Simulation summary

Task: estimate the HSE06 result for the (100) surface of Sr2P4O12·6H2O (P-1) (ending in OH2 (out of PO3H2) over Sr, O, 2 O, PO2 (out of PO3H2) and H, from the bulk band edges).
Answer: E_vac − E_VBM 8.11 eV

Q: What does r2SCAN+rVV10 give for the (100) surface of Cs2Bi2MnS5 (Pnma) (ending in Cs over Cs and S, from the bulk band edges)?
A: The E_vac − E_VBM is 2.47 eV.

Task: estimate the HSE06 result for a (01-11) slab of trigonal Sr3Mg2Cu2As4 (#164) (top layer Sr (out of SrAs), then Cu, As (out of SrAs) and As, from the bulk band edges).
Answer: E_vac − E_VBM 2.21 eV

Task: estimate the r2SCAN result for a (112) slab of tetragonal Ag2MgSiS4 (#82) (top layer S, then Ag2MgSi, from the bulk band edges).
Answer: E_vac − E_VBM 6.98 eV

Q: What does HSE06 give for a (11-2) slab of monoclinic Pr(SO4)Cl (#14) (top layer O, then O, from the bulk band edges) (remark: 4f levels left out)?
A: The E_vac − E_VBM is 8.86 eV.

Q: What does r2SCAN give for a (100) slab of orthorhombic CdZn3O4 (#31) (top layer CdZnO2, then O, from the bulk band edges)?
A: The E_vac − E_VBM is 5.67 eV.

Q: What does HSE06 give for a (010) slab of orthorhombic Te2SeO7 (#31) (top layer O, then Se, 2 O and O, from the bulk band edges)?
A: The E_vac − E_VBM is 9.03 eV.

Task: estimate the HSE06 result for the (20-1) surface of Cu2Al2SeS3 (C2) (ending in Cu over S, from the bulk band edges).
Answer: E_vac − E_VBM 6.06 eV

Q: What does HSE06 give for a (001) slab of monoclinic C16H12CdCl2N4O2 (#15) (top layer H, then H and H, from the bulk band edges)?
A: The E_vac − E_VBM is 5.99 eV.

Task: estimate the HSE06 result for a (101) slab of tetragonal YCu2O4 (#88) (top layer O, then YO, from the bulk band edges).
Answer: E_vac − E_VBM 6.28 eV

Task: estimate the HSE06 result for the (310) surface of MgCd2O3 (Cmc21) (ending in O over MgCd2O2, from the bulk band edges).
Answer: E_vac − E_VBM 6.65 eV

Q: What does HSE06 give for a (100) slab of orthorhombic bismuth indate (BiInO3) (#62) (top layer 2 O, then BiO, from the bulk band edges)?
A: The E_vac − E_VBM is 6.56 eV.

Q: What does HSE06 give for a (01-15) slab of rhombohedral C18H6Ca3O12 (#148) (top layer O (out of CO3), then CO2 (out of CO3), H and HC3O, from the bulk band edges)?
A: The E_vac − E_VBM is 7.83 eV.

Task: estimate the r2SCAN+rVV10 result for the (010) surface of AgGaTeSe (Cc) (ending in GaSe over AgTe, from the bulk band edges).
Answer: E_vac − E_VBM 5.38 eV

Q: What does r2SCAN+U give for a (001) slab of monoclinic BaCo3O6 (#12) (top layer half a layer of Ba, then 3 O, from the bulk band edges)?
A: The E_vac − E_VBM is 2.16 eV.

Q: What does r2SCAN give for a (100) slab of tetragonal ScIn(AsO4)2 (#119) (top layer 2 O, then ScInAs2O4, from the bulk band edges)?
A: The E_vac − E_VBM is 8.43 eV.

Task: estimate the r2SCAN+rVV10 result for a (110) slab of tetragonal MgCdGe2As4 (#82) (top layer As, then CdGe, from the bulk band edges).
Answer: E_vac − E_VBM 5.25 eV

Task: estimate the HSE06 result for a (71-1) slab of monoclinic Al4TiO8 (#12) (top layer Al4TiO8, then Al4TiO8, from the bulk band edges).
Answer: E_vac − E_VBM 8.76 eV

Q: What does r2SCAN give for the (11-21) surface of Ba3Si6O12N2 (P-3) (ending in N over SiO, from the bulk band edges)?
A: The E_vac − E_VBM is 6.86 eV.

Q: What does HSE06 give for a (11-20) slab of rhombohedral CdIn4P4Se (#160) (top layer CdIn4P4Se, then CdIn4P4Se, from the bulk band edges)?
A: The E_vac − E_VBM is 5.61 eV.

Q: What does r2SCAN give for a (001) slab of triclinic sodium pyrosulfate (Na2S2O7) (#2) (top layer O, then 2 O, from the bulk band edges)?
A: The E_vac − E_VBM is 7.94 eV.

Q: What does r2SCAN give for a (110) slab of tetragonal copper cadmium germanium selenide (top layer CdGeSe2, then Se, from the bulk band edges)?
A: The E_vac − E_VBM is 5.30 eV.

Task: estimate the HSE06 result for a (001) slab of tetragonal NiSi3P4 (#121) (top layer 2 P, then 2 Si, from the bulk band edges).
Answer: E_vac − E_VBM 5.38 eV

Q: What does HSE06 give for a (001) slab of monoclinic InSb2S4F (#12) (top layer SbS, then S, from the bulk band edges)?
A: The E_vac − E_VBM is 5.57 eV.